Hg6TeS5 (P31m) was studied in PBE0, where its calculated smallest direct gap equals 0.823 eV.
Zr4RuCo (I422) was studied in MS2, where its formation energy equals -0.30 eV per atom.
monoclinic Ba2BiTaO6 (-4.5% uniaxial strain along [010], other dimensions held) was studied in r2SCAN meta-GGA, where its mean electron effective mass equals 0.49 electron masses.
Within SevenNet-l3i5 (machine-learned potential), B1 UAs is found to have a shear modulus (Hill average) of 30.35 GPa, a Young's modulus (Hill average) of 81.94 GPa, an elastic constant C11 of 240.6 GPa, an elastic constant C12 of 16.04 GPa, an elastic constant C44 of 7.19 GPa and a Poisson's ratio (Hill average) of 0.350.
Sn3Si4Ge7 (R3m) (R3m order with 29% unlike pairs) was studied in AM05, where its formation energy equals 0.08 eV per atom.
Within DFT (PBEsol), Eu2Co3RuSi4 (C222) (+2% uniaxial strain along [010]) is found to have a volume of 15.5 Å³ per atom.
TiNi3Au2 (Cmmm) was studied in HSE06 hybrid DFT, where its volume equals 13.5 Å³ per atom.
Ga3B2As4Sb (Cm) was studied in BEEF-vdW, where its calculated band gap equals 0.65 eV.